Computed values

Compound & Space group & System & Functional & Result \\
\hline
monoclinic BaCu$_{2}$SiTe$_{3}$Se & Cm & - & SevenNet-l3i5 (machine-learned potential) & lowest zone-centre optic mode frequency (negative when imaginary) 22.44 cm⁻¹ \\
Sc4Zn3Si & R-3m & - & PET-MAD-S 1.6 (machine-learned potential) & compression modulus 79 GPa \\
WC-type RuB & - & - & revTPSS & mean density of states in a window of roughly ±0.2 eV centred on E$_{F}$ 0.265 states/eV per atom; Fermi-surface average of v$_{F}$ 6.811 10⁵ m/s \\
trigonal Au$_{2}$AgSn$_{2}$ & P$\bar{3}$m1 & - & SOGGA & formation energy from the elements -0.13 eV per atom \\
tetragonal ordered Sc$_{0.25}$In$_{0.25}$Al$_{0.5}$N & P$\bar{4}$m2 & (001) plane strained biaxially by +1.6% & r²SCAN & strain energy per atom 3.713 meV/atom; mean in-plane stress (negative in compression) 2.924 GPa \\
triclinic Ag$_{3}$SbS$_{2}$TeSe & P1 & - & HSE & volume 27.4 A^3/atom \\
tetragonal Ca$_{2}$AuAg & P4/mmm & - & r²SCAN & unit-cell edge length a 5.134 Å; unit cell dimension c 3.670 Å; crystal density 6.609 g/cm^3; mean distance to the closest neighbouring atom 3.155 Å \\
monoclinic Zn$_{2}$F$_{3}$I & Cm & - & HSE06+D3 & avg. NN distance at the Zn site (3 neighbors) 1.945 Å \\